DFT (PBEsol) gives the (100) surface of PdNiGe2 [Pmn21, orthorhombic] (7.1 Å thick film) a DOS near EF (about ±0.4 eV) of 0.495 states/eV per atom. DFT (PBEsol) gives a neutral Mn vacancy in MnB2 [P6/mmm] (24-atom cell) a DOS near EF (about ±0.4 eV) of 0.323 states/eV per atom, a spin polarization near EF of 18.51 %, a net spin magnetization integrated over the cell of 3.651 Bohr magnetons and a largest atomic spin magnetic moment of 2.204 Bohr magnetons. r2SCAN+D4 predicts that Al2NP [R-3m, rhombohedral] has a DOS near EF (about ±0.4 eV) of 0.173 states/eV per atom. r2SCAN meta-GGA predicts that Ni3Sb4 [C2/m, monoclinic] has a DOS near EF (about ±0.4 eV) of 0.490 states/eV per atom. revTPSS predicts that zinc replacing boron in AlBSb2 [R3m] (1/7 substitution) has a DOS near EF (about ±0.4 eV) of 0.148 states/eV per atom. r2SCAN meta-GGA gives neutral Si_Pt in Pt2Si3 [P63/mmc, hexagonal] (supercell of 30 atoms) a DOS near EF (about ±0.4 eV) of 0.261 states/eV per atom. DFT (PBEsol) predicts that MgLaTl [P-62m, hexagonal] has a DOS near EF (about ±0.4 eV) of 0.460 states/eV per atom. DFT (PBE) predicts that As_Fe in Co3NiFe8 [Pm-3m, cubic] (1 of 16 replaced) has a DOS near EF (about ±0.4 eV) of 0.799 states/eV per atom, a spin polarization near EF of -52.11 %, a net spin magnetization integrated over the cell of 51.73 Bohr magnetons and a largest atomic spin magnetic moment of 2.824 Bohr magnetons. r2SCAN meta-GGA predicts that Ta2W2Mo [I4mm] (under +3% of biaxial strain in the (001) plane) has a DOS near EF (about ±0.4 eV) of 0.564 states/eV per atom. DFT (PBEsol) gives neutral V_Hf (site 2 of 3) in Hf3ZrMoWN6 [R3, rhombohedral] (supercell of 48 atoms) a DOS near EF (about ±0.4 eV) of 0.415 states/eV per atom. r2SCAN meta-GGA predicts that Ti4SSe7 [Pm, monoclinic] has a DOS near EF (about ±0.4 eV) of 0.259 states/eV per atom. DFT-LDA gives SrCaFe4As4 [Cmmm] a DOS near EF (about ±0.4 eV) of 0.764 states/eV per atom.